formula; space group; case; theory; remark; result
ScRhGe; P-62m; cell and coordinates from the r²SCAN meta-GGA; LAK; -; average carrier speed at the Fermi level 6.31 ×10⁵ m/s
gas-phase dissociative ionization e⁻ + Ir(acac) → Ir + acac⁺ (rearranged) + 2 e⁻; -; acac: acetylacetonato; ωB97M-V//ωB97X-D3(BJ); "not checked against measurements; includes a large, rough spin-orbit shift"; thermochemical threshold at 0 K 11.38 eV